Computed values

With r²SCAN+rVV10, we obtain for Ge2TiCl8 (space group C2/m, monoclinic) a mass density of 2.797 g/cm³, an average nearest-neighbor distance ⟨d_NN⟩ of 2.356 Å, a unit-cell edge length a of 11.52 Å, a unit-cell parameter b of 8.484 Å, a length of lattice vector c of 7.811 Å and an angle between the a and c axes of the conventional cell of 132.2 °.
With HSE, we obtain for pentalithium aluminate (space group P2/m, monoclinic) a mass density of 2.697 g/cm³, an average nearest-neighbor distance ⟨d_NN⟩ of 1.857 Å, a unit-cell edge length a of 4.969 Å, a unit-cell parameter b of 3.014 Å, a length of lattice vector c of 5.170 Å and an angle between the a and c axes of the conventional cell of 92.23 °. Experiment gives Li5AlO4 (phase not stated) a density of 2.22 g/cm³.
Calculations on Li2ZnSnSe2Te2 (space group C2, monoclinic) with r²SCAN yield a mass density of 4.591 g/cm³, an average nearest-neighbor distance ⟨d_NN⟩ of 2.551 Å, a unit-cell edge length a of 13.83 Å, a unit-cell parameter b of 5.962 Å, a length of lattice vector c of 5.917 Å and an angle between the a and c axes of the conventional cell of 115.0 °.
With r²SCAN, we obtain for Li3NbS4 (space group P-43m, cubic) a mass density of 1.801 g/cm³, an average nearest-neighbor distance ⟨d_NN⟩ of 2.369 Å, a unit-cell edge length a of 6.065 Å and an average nearest-neighbor distance at the 4-coordinate Li site of 2.530 Å. Experiment gives Li3NbS4 (rock salt) a density of 2.92 g/cm³ (powder, mechanochemically prepared, may contain amorphous phase, gas pycnometry).
With r²SCAN, we obtain for TaRuAgCu (space group Pmmm, orthorhombic) a mass density of 12.67 g/cm³, an average nearest-neighbor distance ⟨d_NN⟩ of 2.595 Å, a unit-cell edge length a of 3.569 Å, a unit-cell parameter b of 3.767 Å, a length of lattice vector c of 4.420 Å and an average nearest-neighbor distance at the 12-coordinate Ag site of 2.780 Å.
With r²SCAN, we obtain for LuInSi2O7 (space group C2, monoclinic) a mass density of 5.615 g/cm³, an average nearest-neighbor distance ⟨d_NN⟩ of 1.727 Å, a unit-cell edge length a of 6.716 Å, a unit-cell parameter b of 8.744 Å, a length of lattice vector c of 4.716 Å and an angle between the a and c axes of the conventional cell of 102.0 °.
With HSE, we obtain for CsPS2 (space group R-3m) a mass density of 4.007 g/cm³, an average nearest-neighbor distance ⟨d_NN⟩ of 2.733 Å, a unit-cell edge length a of 3.726 Å, a length of lattice vector c of 23.58 Å and an average nearest-neighbor distance at the 6-coordinate P site of 2.510 Å.
Calculations on chalcopyrite Ga0.5Al0.5P with r²SCAN yield a mass density of 3.232 g/cm³, an average nearest-neighbor distance ⟨d_NN⟩ of 2.365 Å, a unit-cell edge length a of 5.462 Å, a length of lattice vector c of 10.93 Å and an average nearest-neighbor distance at the 4-coordinate P site of 2.365 Å.
With r²SCAN, we obtain for Zr3N2 (space group R-3m) a mass density of 6.883 g/cm³, an average nearest-neighbor distance ⟨d_NN⟩ of 2.297 Å, a unit-cell edge length a of 3.265 Å, a length of lattice vector c of 23.65 Å and an average first-shell bond length around the Zr site of 2.298 Å.
With r²SCAN, we obtain for TiSi4C5 (space group Imm2, orthorhombic) a mass density of 3.364 g/cm³, an average nearest-neighbor distance ⟨d_NN⟩ of 1.897 Å, a unit-cell edge length a of 3.116 Å, a unit-cell parameter b of 15.78 Å, a length of lattice vector c of 4.423 Å and an average nearest-neighbor distance at the 4-coordinate Ti site of 2.024 Å.
With r²SCAN, we obtain for In4Al3P4Bi3 (space group R3m, rhombohedral) a mass density of 5.414 g/cm³, an average nearest-neighbor distance ⟨d_NN⟩ of 2.546 Å, a unit-cell edge length a of 4.300 Å, a length of lattice vector c of 74.19 Å and an average nearest-neighbor distance at the 4-coordinate Bi site of 2.755 Å.
With r²SCAN+D3(BJ), we obtain for Sc2AsPS8 (space group P1, triclinic) a mass density of 2.811 g/cm³, an average nearest-neighbor distance ⟨d_NN⟩ of 2.174 Å, a unit-cell edge length a of 6.290 Å, a unit-cell parameter b of 6.508 Å, a length of lattice vector c of 6.649 Å and an average distance d_avg from P to the 4 nearest atoms of 2.046 Å.
Calculations on YIr2Zn (space group R3m) with GGA-PBEsol yield a mass density of 12.05 g/cm³, an average nearest-neighbor distance ⟨d_NN⟩ of 2.622 Å, a unit-cell edge length a of 4.349 Å, a length of lattice vector c of 13.59 Å and an average nearest-neighbor distance at the 6-coordinate Ir site of 2.630 Å.
With r²SCAN, we obtain for tungsten(IV) oxide (space group Fm-3m, cubic) (-0.5% biaxial strain in the (001) plane) a mass density of 12.15 g/cm³, an average nearest-neighbor distance ⟨d_NN⟩ of 2.124 Å, a smallest first-neighbour distance of tungsten of 2.124 Å, a first-shell W bond distance (max.) of 2.124 Å and an ε_zz (z normal to the (001) plane) of 1.073 %. In the lab, unstrained WO2 (monoclinic, P21/c) shows a density of 10.8 g/cm³ (298 K).
With r²SCAN, we obtain for Nb3CN2 (space group Amm2, orthorhombic) a mass density of 7.525 g/cm³, an average nearest-neighbor distance ⟨d_NN⟩ of 2.094 Å, a unit-cell edge length a of 2.924 Å, a unit-cell parameter b of 9.213 Å, a length of lattice vector c of 5.222 Å and an average first-shell bond length around the Nb site of 2.162 Å.
With r²SCAN, we obtain for Sc6BiAs2Se3 (space group C2/m, monoclinic) a mass density of 5.564 g/cm³, an average nearest-neighbor distance ⟨d_NN⟩ of 2.711 Å, a unit-cell edge length a of 12.42 Å, a unit-cell parameter b of 5.575 Å, a length of lattice vector c of 7.863 Å and an angle between the a and c axes of the conventional cell of 108.4 °.
Calculations on V3Cr (space group Fm-3m) with r²SCAN yield a mass density of 6.703 g/cm³, an average nearest-neighbor distance ⟨d_NN⟩ of 2.545 Å, a unit-cell edge length a of 5.877 Å and an average nearest-neighbor distance at the 8-coordinate Cr site of 2.545 Å.
Calculations on sodium hydroselenide (space group I4mm, tetragonal) with r²SCAN+rVV10 yield a mass density of 2.746 g/cm³, an average nearest-neighbor distance ⟨d_NN⟩ of 1.804 Å, a unit-cell edge length a of 4.190 Å, a length of lattice vector c of 7.093 Å and an average nearest-neighbor distance at the 10-coordinate Na site of 3.018 Å.
Calculations on ordered Hf0.5Zr0.5Pd2 (space group F-43m, cubic) with r²SCAN yield a mass density of 11.24 g/cm³, an average nearest-neighbor distance ⟨d_NN⟩ of 2.779 Å, a unit-cell edge length a of 7.434 Å and an average nearest-neighbor distance at the 6-coordinate Pd site of 2.628 Å.
Calculations on PtRh (space group P-6m2, hexagonal) with r²SCAN yield a mass density of 16.94 g/cm³, an average nearest-neighbor distance ⟨d_NN⟩ of 2.722 Å, a unit-cell edge length a of 2.722 Å, a length of lattice vector c of 4.552 Å and an average nearest-neighbor distance at the 12-coordinate Pt site of 2.744 Å.
Calculations on Ag2SnS2Te (space group Cmc21, orthorhombic) with r²SCAN yield a mass density of 5.338 g/cm³, an average nearest-neighbor distance ⟨d_NN⟩ of 2.511 Å, a unit-cell edge length a of 12.46 Å, a unit-cell parameter b of 7.387 Å, a length of lattice vector c of 7.116 Å and an average distance d_avg from S to the 4 nearest atoms of 2.512 Å.
With r²SCAN+rVV10, we obtain for ordered SnSi0.25Ge0.75Se3 (space group P1, triclinic) a mass density of 5.060 g/cm³, an average nearest-neighbor distance ⟨d_NN⟩ of 2.419 Å, a unit-cell edge length a of 7.220 Å, a unit-cell parameter b of 7.505 Å, a length of lattice vector c of 10.46 Å and an average distance d_avg from Ge to the 4 nearest atoms of 2.374 Å.
Calculations on Y3GaC (space group Pm-3m, cubic) with GGA-PBEsol yield a mass density of 5.211 g/cm³, an average nearest-neighbor distance ⟨d_NN⟩ of 2.602 Å, a unit-cell edge length a of 4.807 Å and an average nearest-neighbor distance at the 2-coordinate Y site of 2.403 Å.
Calculations on BeCuAgGeSe4 (space group I-4) with r²SCAN yield a mass density of 5.442 g/cm³, an average nearest-neighbor distance ⟨d_NN⟩ of 2.354 Å, a unit-cell edge length a of 5.429 Å, a length of lattice vector c of 11.78 Å, an average distance d_avg from Cu to the 4 nearest atoms of 2.409 Å and an average distance d_avg from Ag to the 4 nearest atoms of 2.586 Å.
Calculations on LaN (space group P63/mmc) with r²SCAN yield a mass density of 5.900 g/cm³, an average nearest-neighbor distance ⟨d_NN⟩ of 2.481 Å, a unit-cell edge length a of 4.298 Å, a length of lattice vector c of 5.381 Å and an average nearest-neighbor distance at the 5-coordinate La site of 2.565 Å. Measurements on LaN (Fm-3m) find a density of 6.9 g/cm³ (X-ray density).
Calculations on HgAs2 (space group Fmmm, orthorhombic) with r²SCAN yield a mass density of 7.562 g/cm³, an average nearest-neighbor distance ⟨d_NN⟩ of 2.716 Å, a unit-cell edge length a of 3.468 Å, a unit-cell parameter b of 5.561 Å, a length of lattice vector c of 15.96 Å and an average first-shell bond length around the As site of 2.436 Å.
With r²SCAN, we obtain for Nb3V2Zn (space group Cmmm, orthorhombic) a mass density of 7.833 g/cm³, an average nearest-neighbor distance ⟨d_NN⟩ of 2.719 Å, a unit-cell edge length a of 4.364 Å, a unit-cell parameter b of 13.14 Å, a length of lattice vector c of 3.296 Å and an average distance d_avg from V to the 8 nearest atoms of 2.733 Å.
Calculations on tantalum(IV) selenide (space group P63/mmc, hexagonal) with r²SCAN yield a mass density of 7.312 g/cm³, an average nearest-neighbor distance ⟨d_NN⟩ of 2.597 Å, a unit-cell edge length a of 3.508 Å, a length of lattice vector c of 14.45 Å and an average nearest-neighbor distance at the 6-coordinate Ta site of 2.597 Å. When TaSe2 (P63/mmc) is measured, the density is 8.669 g/cm³ (2H) and a = 3.43, c = 12.71 Å (2H).
With GGA-PBEsol, we obtain for Ba6Sr2MgCa3 (space group Imm2) a mass density of 3.291 g/cm³, an average nearest-neighbor distance ⟨d_NN⟩ of 3.834 Å, a unit-cell edge length a of 6.412 Å, a unit-cell parameter b of 19.30 Å, a length of lattice vector c of 9.326 Å and an average distance d_avg from Sr to the 8 nearest atoms of 4.076 Å.
Calculations on ordered GaP0.4As0.4Sb0.2 (space group R3m, rhombohedral) with r²SCAN yield a mass density of 4.953 g/cm³, an average nearest-neighbor distance ⟨d_NN⟩ of 2.420 Å, a unit-cell edge length a of 4.012 Å, a length of lattice vector c of 49.22 Å and an average nearest-neighbor distance at the 4-coordinate Ga site of 2.460 Å.
Calculations on Y2Ga2AlSb5 (space group R3m, rhombohedral) with HSE yield a mass density of 4.685 g/cm³, an average nearest-neighbor distance ⟨d_NN⟩ of 2.735 Å, a unit-cell edge length a of 4.471 Å, a length of lattice vector c of 58.54 Å and an average first-shell bond length around the Sb site of 2.797 Å.
With r²SCAN, we obtain for ordered Mg0.5Cd0.5Se0.5S0.5 (space group Cc, monoclinic) a mass density of 4.007 g/cm³, an average nearest-neighbor distance ⟨d_NN⟩ of 2.507 Å, a unit-cell edge length a of 8.343 Å, a unit-cell parameter b of 8.342 Å, a length of lattice vector c of 7.213 Å and an angle between the a and c axes of the conventional cell of 125.1 °.